At the hybrid DFT (HSE06) level, a (100) film of AuIn8Bi2 (about 8 Å thick (on the ordered crystal's own axes)) (remark: doubtful) shows a near-Fermi-level density of states (DOS, window half-width ≈ 0.2 eV) of 0.550 states/eV per atom. According to DFT (r2SCAN), the cubic Nb₃Cr(110) surface [Fm3̄m, #225] (11.2 Å film) has a near-Fermi-level density of states (DOS, window half-width ≈ 0.2 eV) of 1.179 states/eV per atom. At the hybrid DFT (HSE06) level, cubic CrRh₃ [Pm3̄m, #221] shows a near-Fermi-level density of states (DOS, window half-width ≈ 0.2 eV) of 0.688 states/eV per atom, a spin polarisation near the Fermi level of 20.77 % and a maximum local spin moment of 3.212 μ_B. At the r2SCAN+SOC level, the (110) surface of Fe3Al5 [P4/mmm] (4.1 Å film) shows a near-Fermi-level density of states (DOS, window half-width ≈ 0.2 eV) of 0.469 states/eV per atom, a maximum local spin moment of 2.468 μ_B and a maximum absolute local orbital moment of 0.055 μ_B. According to AM05, a (112̄0)-cut slab of RhPd (about 10 Å thick, with Au for the outermost Pd) has a near-Fermi-level density of states (DOS, window half-width ≈ 0.2 eV) of 1.636 states/eV per atom. At the hybrid DFT (HSE06) level, tetragonal IrNi₃ [P4/mmm, #123] (remark: doubtful: the cells may be in different spin or electronic states, so their differences needn't come from the stated change) shows a near-Fermi-level density of states (DOS, window half-width ≈ 0.2 eV) of 0.564 states/eV per atom, a spin polarisation near the Fermi level of -38.56 % and a maximum local spin moment of 1.025 μ_B. At the HISS+SOC level, the (110) surface of RuRhZnSn [F-43m] (4.4 Å film) shows a near-Fermi-level density of states (DOS, window half-width ≈ 0.2 eV) of 0.438 states/eV per atom. At the DFT (PBEsol) level, tetragonal Rh₄Zn₃Sb [I4/mmm, #139] shows a near-Fermi-level density of states (DOS, window half-width ≈ 0.2 eV) of 0.213 states/eV per atom, an isotropic shear modulus μ (Hill approximation) of 85.38 GPa, a VRH-averaged elastic modulus E of 224.1 GPa, a C11 of 328.9 GPa, a C12 of 117.0 GPa and a C13 of 152.0 GPa.